| formula | space group | system | functional | remark | result |
|---|---|---|---|---|---|
| silver zinc aluminum telluride AgZn2AlTe4 | I-42m, no. 121 | - | DFT (LDA) | doubtful: it includes the strain energy of another functional's geometry | enthalpy of formation -0.33 eV/atom |
| radium zirconium oxide RaZrO3 | Pm-3m, no. 221 | - | DFT (LDA) | - | atomic volume 14.7 Å³/atom |
| ordered SiSe0.5S1.5 | P2_1, no. 4 | - | MACE-MPA-0+D3(BJ) (machine-learned potential) | - | atomic volume 24.3 Å³/atom |
| LaTaSbO | P4/nmm | - | MACE-MPA-0 (machine-learned potential) | - | atomic volume 21.1 Å³/atom |
| ZnAl4Sb4S | R3m, no. 160 | [0001]–[1-100] shear strain: +3.38% | DFT (PBEsol) | - | total energy per atom referenced to zero strain 2.367 meV per atom; shear stress 0.811 GPa |
| Y-Au compound YAu5 | P6/mmm, no. 191 | lattice parameters set to YZn5 values | DFT (r2SCAN) | - | mean nearest-neighbour distance 2.644 Å; mean first-shell distance ⟨R⟩ for the Au site 2.588 Å |
| niobium monoxide | P-6m2, no. 187 | - | hybrid DFT (HSE06) | - | DOS within ~0.2 eV of E_F 0.382 states/eV per atom; Fermi velocity averaged over the Fermi surface 7.716 10⁵ m/s |
| Sr-Ag-Al compound Sr2AgAl | Amm2, no. 38 | - | DFT (PBEsol) | - | DOS within ~0.2 eV of E_F 0.851 states/eV per atom; Fermi velocity averaged over the Fermi surface 3.919 10⁵ m/s; G_H 8.92 GPa; E_Hill 24.29 GPa; direction-averaged ω_p 3.881 eV; (ρλ)_avg over directions 16.34 10⁻¹⁶ Ω m² |
| Ti-W-Co compound Ti4WCo3 | P4/mmm, no. 123 | - | MS0 | - | atomic volume 13.6 Å³/atom |
| MgZn5S2Se2Te2 | P1, no. 1 | - | DFT (r2SCAN) | - | density 4.774 g/cc; mean nearest-neighbour distance 2.422 Å; a-axis lattice constant 7.039 Å; cell parameter along the b axis 7.039 Å; cell length c 7.092 Å; average distance from Zn to its 4 nearest neighbors 2.485 Å |
| BaSr3S4 | P4/mmm | - | GLLB-SC | - | hole effective mass m_h* harmonically averaged over directions 0.660 mₑ |
| V4Ni | C2/m | +3% biaxial strain in the (001) plane | DFT (PBEsol) | - | lowest q = 0 optical phonon frequency ν_opt (minus sign if imaginary) 118.1 cm⁻¹ |
| Ga4CN2O | I-42m, no. 121 | - | hybrid DFT (HSE06) | - | computed E_g 2.72 eV |
| Ga5N2As2Sb | R3m, no. 160 | under biaxial strain of +1% in the (0001) plane | SevenNet-0 (machine-learned potential) | without LO-TO splitting | highest optical phonon frequency at Γ 511 cm⁻¹ |
| CaRhAl4Si2 | P4/mmm | - | DFT (r2SCAN) | - | atomic volume 17.8 Å³/atom |
| ThSeF2 | Pmmn | - | DFT (LDA) | - | hole effective mass m_h* harmonically averaged over directions 0.486 mₑ |
| tungsten trifluoride | C2/m, no. 12 | under biaxial strain of +1.6% in the (001) plane | TM | - | computed direct gap E_g,dir 0.587 eV |
| zirconium gallium selenide ZrGaSe | P4/nmm, no. 129 | - | SCAN | - | DOS within ~0.2 eV of E_F 0.496 states/eV per atom |
| Mg-Ru-In compound MgRuIn | Pmmm, no. 47 | - | WC | - | DOS within ~0.2 eV of E_F 0.692 states/eV per atom; Fermi velocity averaged over the Fermi surface 4.170 10⁵ m/s |
| BaNiCuSi | P63mc | - | MGGAC | - | DOS within ~0.2 eV of E_F 0.526 states/eV per atom |
| Zr-In-Zn compound ZrIn2Zn | I4/mmm, no. 139 | - | hybrid DFT (HSE06) | - | enthalpy of formation -0.22 eV/atom |
| CaTlO6I | P312, no. 149 | lattice parameters set to BaTlO6I values | CAM-B3LYP | - | computed E_g 5.74 eV |
| TaNiRhZn | I-4m2 | - | SevenNet-l3i5 (machine-learned potential) | doubtful: it relaxed to a cell whose proportions differ from the given one's by over 8%; without LO-TO splitting | highest optical phonon frequency at Γ 186 cm⁻¹ |
| Pd-Au-Ga compound PdAu2Ga | Fmmm, no. 69 | - | DFT (PBEsol) | - | atomic volume 15.9 Å³/atom |